Simulation summary

## Tl3NbSe4 (#217), anion: Se
r2SCAN+rVV10 results
energy of hydrolysis to H2Se: 0.02 eV per H₂O

## Ge2SiO4(BO3) (#1), gap: G0W0
the Bethe-Salpeter equation (on r2SCAN's bands) results
binding energy of the lowest singlet exciton by the Bethe-Salpeter equation: 2.299 eV
height of the first bright exciton above the lowest singlet: 0.000 meV
separation of the lowest singlet from the first that isn't dark: 0.000 meV
total oscillator strength of the first bright exciton: 0.41 per nm³
best-polarised oscillator strength of the first bright exciton: 1.2 per nm³
height of the lowest singlet exciton above the lowest triplet: 1507.4 meV

## Ba3WO5Cl2 (Imm2)
r²SCAN results
net magnetic moment: 0.0 μB/atom

## LiPaTeO6 (#149)
the learned potential PET-MAD, at its own relaxed structure and not DFT's results
volume in a learned potential, at its own relaxed structure: 13.75 Å³ per atom
formation energy in a learned potential, at its own relaxed structures: -2.209 eV per atom
energy above rivals in a learned potential, at its own relaxed structures: 192 meV per atom

## BeB2Se4 (#84)
r²SCAN results
volume: 28 Å³/atom

## SrBrO2(ClO2) (#8)
r²SCAN results
formation energy: -0.8 eV/atom

## Li4(O2)F3 (#166)
r²SCAN results
formation energy: -2.4 eV/atom

## beta-tellurium dioxide
an optimally tuned hybrid (PBE-based) results
tuned share of exact exchange at short range: 23.5 %
spread of the Wannier function that it's tuned on: 0.90 Å²